α-cristobalite SiO2(101) with 4.9 single silanols per nm², band of the C-H stretch of CH bonded to two C and Hf (5 modes per cell) at the reacting site before the step O-Hf(C5H5)(NMe2)(OH)* + H2O → O-Hf(C5H5)(OH)2* + HNMe2 (earlier: HfCp(NMe2)3 binds at O-H and loses NMe2 as HNMe2, then H2O replaces the grafted group's NMe2 with OH, releasing HNMe2), 1.6 nm² cell by rev-vdW-DF2 (remark: not checked against measurements) => I_IR per cell (E ⊥ surface) 1.6 km/mol